Calculated properties

- In diffusion along the Σ7 (21-30)[0001] symmetric tilt grain boundary in hcp Ru: RPBE (remark: the same calculation in r2SCAN missed its lab check) migration barrier of the pair of substitutional In and a vacancy on Ru sites (along [0001]) 2.44 eV, migration barrier of the In interstitial or interstitialcy (along [0001]) 3.19 eV